Calculated properties

DFT-PBEsol predicts that a neutral Ir-on-Fe antisite (site 2 of 3) in VFe6Ir [P4/mmm] (32-atom cell, from the pure elements) (remark: doubtful) has a formation energy of 0.0 eV. PET-OMat-S (machine-learned potential) predicts that neutral antisite In on the Ga sublattice (site 3 of 3) in In₃Ga₃Al₂N₈ [Pm] (32-atom supercell, elemental reference states) has a formation energy of 1.2 eV. GAM gives neutral antisite Pd on the Y sublattice in YPdSn [P31m] (27-atom supercell, elemental reference states) (remark: doubtful: it relaxed to a cell whose proportions differ from the given one's by over 8%) a formation energy of 1.3 eV. MACE-MPA-0 (machine-learned potential) predicts that a neutral Ge vacancy in Dy4Ir7Ge6 [Im-3m] (34-atom cell, from the pure elements) has a formation energy of 2.5 eV. MACE-MPA-0 (machine-learned potential) predicts that a neutral Al vacancy defect in MnCoAl₂ [Fm3̄m] (32-atom supercell, elemental reference states) has a formation energy of 2.8 eV. DFT-r2SCAN predicts that a neutral Si vacancy defect (site 2 of 3) in PtCo₇Si₃Ge [Pm] (24-atom supercell, elemental reference states) has a formation energy of 2.3 eV. SevenNet-0 (machine-learned potential) gives neutral antisite Al on the Cu sublattice in LaCu₂Al₃ [P6/mmm] (72-atom supercell, elemental reference states) a formation energy of 0.2 eV. PET-OMat-S (machine-learned potential) gives neutral antisite Ga on the Fe sublattice in CrFe₂GaC [P4/mmm] (30-atom supercell, elemental reference states) a formation energy of 1.8 eV. DFT (LDA) predicts that a neutral La-on-Al antisite in LaCuAlSi2 [I-4m2] (25-atom cell, from the pure elements) (remark: doubtful: it includes the strain energy of another functional's geometry) has a formation energy of 1.4 eV. DFT-HSE06 predicts that neutral interstitial H in Mg₂Ge [P31m] (27-site supercell, μ_Ge at the Ge-rich limit) (remark: doubtful: it includes the strain energy of another functional's geometry) has a formation energy of 0.5 eV. SevenNet-l3i5 (machine-learned potential) gives neutral interstitial F in Mg₆CdZnO₈ [C2/m] (32-atom supercell, elemental reference states) a formation energy of 0.3 eV. SevenNet-0 (machine-learned potential) predicts that a neutral O vacancy defect (site 1 of 8) in ordered Hf₀.₂₅Ti₀.₇₅O₂ [Cm] (36-atom supercell, elemental reference states) has a formation energy of 4.4 eV. mBEEF gives a neutral Pd vacancy in Pd2InO4 [I41/a] (28-atom cell, from the pure elements) (remark: doubtful: it includes the strain energy of another functional's geometry) a formation energy of 4.4 eV. DFT-HSE06 predicts that a neutral Ti vacancy (next to 10 Si, 2 Ti and 2 W) in Ti3WGeSi7 [P2] (36-atom cell, from the pure elements) (remark: doubtful: it includes the strain energy of another functional's geometry) has a formation energy of 4.0 eV. PET-OMAD-S (machine-learned potential) predicts that neutral interstitial Sn in MgRu₂Sn₂ [P4/mbm] (30-atom supercell, elemental reference states) has a formation energy of 3.3 eV. r²SCAN+SOC predicts that a neutral Zr vacancy defect in Zr₂Sn [I4/mcm] (24-site supercell, μ_Zr at the Zr-rich limit) has a formation energy of 3.3 eV. optB88-vdW gives a neutral S vacancy defect (site 2 of 9) in a sheet of HfSn₄S₉Se (30-atom supercell, elemental reference states) (remark: doubtful: it includes the strain energy of another functional's geometry) a formation energy of 1.6 eV. r²SCAN+rVV10 predicts that a neutral Kr interstitial in orthorhombic CsPbCl3 [Pnma] (40-atom cell, from the pure elements) has a formation energy of 0.5 eV. GAM gives a neutral He interstitial in La3RhIn3Sn2 [P31m] (27-atom cell, from the pure elements) (remark: doubtful: it includes the strain energy of another functional's geometry) a formation energy of 1.6 eV. SevenNet-l3i5 (machine-learned potential) predicts that neutral antisite Ag on the Sc sublattice in Sc₂NiAg [P4/mmm] (32-atom supercell, elemental reference states) has a formation energy of 0.2 eV. r²SCAN+D3(BJ) predicts that a neutral B vacancy in Al3B2As5 [I-4m2] (50-atom cell, from the pure elements) (remark: doubtful: it includes the strain energy of another functional's geometry) has a formation energy of 1.6 eV. DFT-r2SCAN predicts that a neutral Cu interstitial in UO2 [Fm-3m] (24-atom cell, O-rich) has a formation energy of 4.4 eV. DFT-PBEsol predicts that neutral antisite P on the In sublattice (site 2 of 5) in ordered InP₀.₄As₀.₆ [Cm] (30-atom supercell, elemental reference states) (remark: doubtful) has a formation energy of 1.9 eV. DFT-r2SCAN gives neutral interstitial As in ordered In₀.₅Ga₀.₅As [R3] (32-atom supercell, elemental reference states) a formation energy of 2.3 eV.